Simulation summary

crystal	case	theory	remark	ΔEf w.r.t. 0.5 CaTiO3 + 0.5 CaZrO3 (both perovskite) [meV per formula unit]
perovskite (CaTiO3)_8 containing 4 substitutional Zr at Ti positions	one special quasirandom structure, stress-free	HSE06 on r2SCAN+rVV10 geometries	not checked against measurements	84.9